Y$_{27}$GaB$_{53}$ (No. 187) by r2SCAN meta-GGA → ρ 5.07 g cm⁻³, ΔE vs. competing phases 20 meV atom⁻¹, cohesive energy 6.08 eV per atom, D(E$_{F}$) 0.29 per eV per atom
Mo3N2 (Immm) by r²SCAN+rVV10 → ρ 9.50 g cm⁻³, ΔE vs. competing phases 64 meV atom⁻¹, cohesive energy 5.95 eV per atom, D(E$_{F}$) 0.41 per eV per atom
Sc$_{2}$SiSe (No. 166) by r²SCAN+rVV10 → ρ 4.00 g cm⁻³, ΔE vs. competing phases 61 meV atom⁻¹, cohesive energy 5.32 eV per atom, D(E$_{F}$) 0.17 per eV per atom
Ba$_{3}$SrNb$_{2}$O$_{9}$ (No. 176) by r2SCAN meta-GGA → ρ 5.56 g cm⁻³, ΔE vs. competing phases -28 meV atom⁻¹, cohesive energy 6.27 eV per atom
EuMoO4 (I41/a) by r²SCAN+U → ρ 6.28 g cm⁻³, ΔE vs. competing phases -62 meV atom⁻¹, D(E$_{F}$) 0.52 per eV per atom
Cu8Ag (I4/mmm) by r2SCAN meta-GGA → ρ 9.38 g cm⁻³, ΔE vs. competing phases 45 meV atom⁻¹, cohesive energy 3.74 eV per atom, D(E$_{F}$) 0.29 per eV per atom
La$_{2}$NH (No. 166) by r2SCAN meta-GGA → ρ 6.58 g cm⁻³, ΔE vs. competing phases 20 meV atom⁻¹, cohesive energy 4.79 eV per atom, D(E$_{F}$) 0.45 per eV per atom
BaPtGe3 (I4mm) by r2SCAN meta-GGA → ρ 8.43 g cm⁻³, ΔE vs. competing phases -61 meV atom⁻¹, cohesive energy 4.54 eV per atom, D(E$_{F}$) 0.31 per eV per atom
Li2BeSiO4 (C2221) by r²SCAN+rVV10 → ρ 2.67 g cm⁻³, ΔE vs. competing phases 10 meV atom⁻¹, cohesive energy 5.76 eV per atom [observed: Li2BeSiO4 (liberite, Pc): density = 2.688 g/cm³]
Bi$_{7}$TaSb$_{24}$Se$_{48}$ (No. 8) by r²SCAN+rVV10 → ρ 6.12 g cm⁻³, ΔE vs. competing phases 51 meV atom⁻¹, cohesive energy 3.08 eV per atom, D(E$_{F}$) 0.04 per eV per atom
Ag$_{16}$Zn$_{8}$TiSi$_{7}$O$_{32}$ (No. 1) by r²SCANh → ρ 5.97 g cm⁻³, ΔE vs. competing phases 11 meV atom⁻¹
ilmenite-type CdGeO$_{3}$ by r2SCAN meta-GGA → ρ 6.83 g cm⁻³, ΔE vs. competing phases 12 meV atom⁻¹, cohesive energy 4.33 eV per atom [observed: CdGeO3 (diopside type, C2/c): density = 5.7 g/cm³ (direct density measurement)]
CuHg$_{2}$AlS$_{4}$ (No. 82) by r2SCAN meta-GGA → ρ 5.90 g cm⁻³, ΔE vs. competing phases 16 meV atom⁻¹, cohesive energy 3.12 eV per atom
CuC2H4SI (P4/n) by r²SCAN+rVV10 → ρ 3.33 g cm⁻³, ΔE vs. competing phases 51 meV atom⁻¹, cohesive energy 3.87 eV per atom
LiTi2Cl6 (P-31m) by r²SCAN+rVV10 → ρ 2.73 g cm⁻³, ΔE vs. competing phases -17 meV atom⁻¹, cohesive energy 4.16 eV per atom
ScNi (No. 221) by r2SCAN meta-GGA → ρ 5.53 g cm⁻³, ΔE vs. competing phases -48 meV atom⁻¹, cohesive energy 4.81 eV per atom, D(E$_{F}$) 0.65 per eV per atom
AgIn$_{3}$Sb$_{2}$Te$_{2}$ (No. 115) by r²SCAN+rVV10 → ρ 5.79 g cm⁻³, ΔE vs. competing phases 12 meV atom⁻¹, cohesive energy 2.97 eV per atom
Ag$_{16}$Sn$_{7}$OsSe$_{16}$S$_{8}$ (No. 6) by r²SCAN+rVV10 → ρ 5.74 g cm⁻³, ΔE vs. competing phases 88 meV atom⁻¹, cohesive energy 3.37 eV per atom
B2 ScZn (No. 221) by r2SCAN meta-GGA → ρ 4.96 g cm⁻³, ΔE vs. competing phases -56 meV atom⁻¹, cohesive energy 3.15 eV per atom, D(E$_{F}$) 0.75 per eV per atom
KInAl$_{2}$Te$_{4}$ (No. 97) by r2SCAN meta-GGA → ρ 4.69 g cm⁻³, ΔE vs. competing phases 7 meV atom⁻¹, cohesive energy 3.15 eV per atom
Ra$_{2}$VO$_{4}$ (No. 139) by r²SCAN+U → ρ 8.27 g cm⁻³, ΔE vs. competing phases 60 meV atom⁻¹
Mo$_{2}$OsB$_{2}$ (No. 58) by r2SCAN meta-GGA → ρ 12.08 g cm⁻³, cohesive energy 6.69 eV per atom, D(E$_{F}$) 0.56 per eV per atom
LiBaSb (No. 129) by r2SCAN meta-GGA → ρ 4.72 g cm⁻³, ΔE vs. competing phases -62 meV atom⁻¹, cohesive energy 3.20 eV per atom
NaHgGe (No. 14) by DFT-LDA → ρ 7.48 g cm⁻³, ΔE vs. competing phases 39 meV atom⁻¹, D(E$_{F}$) 0.17 per eV per atom